First-principles data

cubic CuBr(100) grown on tetragonal InGaAs$_{2}$(001) [zincblende (100)], fit 3 | HSE06 (remark: not checked against measurements) | valence-band offset (film minus the substrate): 0.16 eV | conduction-band offset (film minus the substrate): 1.75 eV
HfO$_{2}$(100) (Pca2$_{1}$) with an orthorhombic NiSi(001) overlayer | r2SCAN+rVV10 with HSE06 band edges (remark: this method failed a lab check: a barrier's change between two metals on one substrate) | n-type Schottky barrier height: 1.48 eV | p-type Schottky barrier height: 4.56 eV
P42/mnm TiO2(100) on Fm-3m SrSe(100) | r2SCAN+rVV10 | interface separation energy: 0.74 J m-2 | minimum atom–atom distance between film and substrate: 2.44 Å | interfacial dipole shift: 0.99 eV
Sc2Pt on 3C-SiC(110) | r2SCAN | specific interfacial energy: 1.33 J m-2
tetragonal HgCdTe$_{2}$(001) [zincblende (100)] deposited on cubic PbTe(100) | r2SCAN+rVV10 | interface separation energy: 0.46 J m-2 | minimum atom–atom distance between film and substrate: 3.36 Å | interfacial dipole shift: -0.10 eV
trigonal CdAs$_{2}$O$_{6}$(10-10) deposited on tetragonal PtS(101) | r2SCAN+rVV10 | interface separation energy: 1.15 J m-2 | minimum atom–atom distance between film and substrate: 1.55 Å | interfacial dipole shift: 1.64 eV
monoclinic MgWO$_{4}$(010) grown on orthorhombic SrCaSi(100) | r2SCAN+rVV10 with HSE06 band edges | valence-band offset (film minus the substrate): -4.36 eV | conduction-band offset (film minus the substrate): -0.39 eV
P-3m1 Ti2O(0001) on R-3m LaCuO2(01-12) | r2SCAN+rVV10 (remark: this method failed a lab check: work of separation) | interface separation energy: 2.94 J m-2